Calculated properties

[optB88-vdW//rev-vdW-DF2] reaction CoCp(CO)2(g) + 5 HCOOH(g) → Co(s) + 12 CO(g) + 15/2 H2(g) (remark: this method missed its lab check, putting depositions too far uphill): electronic reaction energy = 12.49 eV, reaction free energy with each gas at 1 bar (200 °C) = 1.40 eV, reaction free energy with each gas at 1 bar (300 °C) = -0.48 eV, reaction free energy with each gas at 1 bar (400 °C) = -2.36 eV
[RPBE//rev-vdW-DF2] conversion of MoCl5(g) + 5/3 Al(CH3)3(g) into Mo(s) + 5/3 AlCl3(g) + 5/2 C2H6(g) (remark: this method missed its lab check, putting depositions too far uphill): electronic reaction energy = -5.77 eV, reaction free energy with each gas at 1 bar (200 °C) = -5.98 eV, reaction free energy with each gas at 1 bar (300 °C) = -6.05 eV, reaction free energy with each gas at 1 bar (400 °C) = -6.11 eV
[rev-vdW-DF2] reaction Rh(Me-amd)(CO)2(g) + 2 H2O(g) → Rh(s) + CH3NC(CH3)NCH2(g) + 2 CO2(g) + 5/2 H2(g), Me-amd: N,N'-dimethylacetamidinate (remark: this method missed its lab check, putting depositions too far uphill): electronic reaction energy = 0.95 eV, reaction free energy with each gas at 1 bar (200 °C) = -0.82 eV, reaction free energy with each gas at 1 bar (300 °C) = -1.08 eV, reaction free energy with each gas at 1 bar (400 °C) = -1.35 eV
[r²SCAN+rVV10//rev-vdW-DF2] reaction Ru(acac)2(CO)2(g) + 2 BH3(g) → Ru(s) + 2 BH2OC(CH3)(CHC(CH3)(O))(g) + 1/3 CHCCHCO(g) + 2/3 HCHO(g) + 1/2 O2(g), acac: acetylacetonate (remark: this method missed its lab check, putting depositions too far uphill): electronic reaction energy = -0.30 eV, reaction free energy with each gas at 1 bar (200 °C) = -0.56 eV, reaction free energy with each gas at 1 bar (300 °C) = -0.64 eV, reaction free energy with each gas at 1 bar (400 °C) = -0.71 eV
[RPBE//rev-vdW-DF2] reaction TiI4(g) + 5 SiH4(g) → TiSi2(s) + 3 SiH3I(g) + 11/2 H2(g) + 1/2 I2(g) (remark: this method missed its lab check, putting depositions too far uphill): electronic reaction energy = 1.00 eV, reaction free energy with each gas at 1 bar (200 °C) = -0.70 eV, reaction free energy with each gas at 1 bar (300 °C) = -1.02 eV, reaction free energy with each gas at 1 bar (400 °C) = -1.35 eV